Compound; Space group; Theory; Result
CsHgBO3; C2/c, monoclinic; r2SCAN; "density 5.15 g/cm³; energy above competing phases 92 meV/atom; cohesive energy 4.28 eV/atom"
MnNi2Be2; I4mm; r2SCAN+rVV10; "density 6.54 g/cm³; energy above competing phases 54 meV/atom; cohesive energy 4.52 eV/atom; states at Fermi level 0.49 per eV per atom"
YNi4CuP3; Cmcm, orthorhombic; r2SCAN; "density 6.76 g/cm³; energy above competing phases 47 meV/atom; cohesive energy 4.82 eV/atom; states at Fermi level 0.43 per eV per atom"
NaHP2O6; Cc, monoclinic; r2SCAN; "density 2.31 g/cm³; energy above competing phases 33 meV/atom; cohesive energy 4.84 eV/atom"